RuIrO4 (P21/c) by SCAN -> density of states N(E) averaged over approximately EF ± 0.4 eV 0.556 states/eV per atom
Ta4AlC3 (P63/mmc) by DFT-PBE -> density of states N(E) averaged over approximately EF ± 0.4 eV 0.299 states/eV per atom
Fe3Co2Ni7 (Pmm2) by MS2 -> density of states N(E) averaged over approximately EF ± 0.4 eV 0.514 states/eV per atom, spin polarization near the Fermi level -39.02 %, maximum local spin moment 3.002 Bohr magnetons
Ga5BN3P3 (Cm) by r2SCAN+SOC -> density of states N(E) averaged over approximately EF ± 0.4 eV 0.030 states/eV per atom
Ru5Si3 (Pbam), +1.2% axial strain in the [001] direction by DFT-PBE -> density of states N(E) averaged over approximately EF ± 0.4 eV 0.702 states/eV per atom
RuCo3Si8 (R-3m), +1.2% biaxial strain in the (0001) plane by DFT-PBEsol -> density of states N(E) averaged over approximately EF ± 0.4 eV 0.380 states/eV per atom, E_strain 3.578 meV/atom, mean in-plane stress σ∥ (positive = tensile) 3.461 GPa
VWSe2Te2 (P3m1) by PBE+D3(BJ) -> density of states N(E) averaged over approximately EF ± 0.4 eV 0.350 states/eV per atom, spin polarization near the Fermi level -24.22 %, maximum local spin moment 0.783 Bohr magnetons
GeSi14C (P3m1), -0.8% uniaxial strain along [11-20] by DFT-PBEsol (remark: doubtful) -> density of states N(E) averaged over approximately EF ± 0.4 eV 0.077 states/eV per atom
NbW2MoS8 (P-6m2) by GFN1-xTB (tight binding) (remark: doubtful: it relaxed to a cell whose proportions differ from the given one's by over 8%) -> density of states N(E) averaged over approximately EF ± 0.4 eV 0.241 states/eV per atom, Voigt–Reuss–Hill shear modulus 27.16 GPa, Hill-averaged Young's modulus 70.54 GPa, second-order elastic constant C11 167.4 GPa, second-order elastic constant C12 40.37 GPa, second-order elastic constant C13 14.02 GPa
Sc3P2 (P4/m), -0.5% biaxial strain in the (001) plane by DFT (LDA) -> density of states N(E) averaged over approximately EF ± 0.4 eV 0.855 states/eV per atom
NiCu8Sb3 (I-4m2), +1% uniaxial strain along [001] by DFT-PBE -> density of states N(E) averaged over approximately EF ± 0.4 eV 0.377 states/eV per atom
NiZn5O6 (P3m1), -2% (0001) biaxial strain by DFT-PBEsol -> density of states N(E) averaged over approximately EF ± 0.4 eV 0.177 states/eV per atom, spin polarization near the Fermi level -77.44 %, maximum local spin moment 1.526 Bohr magnetons, E_strain 5.276 meV/atom, mean in-plane stress σ∥ (positive = tensile) -3.556 GPa